scrutinyite-type SnO₂ | r2SCAN | threshold energy for strong absorption (10 per micrometer): 4.103 eV | reflectance at 589 nm: 12.75 % | refractive index at 589 nm: 2.111 | absorption index k at 589 nm: 0.013 | refractive index at 193 nm: 2.270 | absorption index k at 193 nm: 0.582 [lab value: SnO2 (rutile, P42/mnm): refractive index = 2.006]
cubic TiZrSrBaO₆ [F4̄3m], uniaxial strain ∥ [001]: +4.5% | rev-vdW-DF2 (remark: doubtful) | hole effective mass mh* harmonically averaged over directions: 1.248 m₀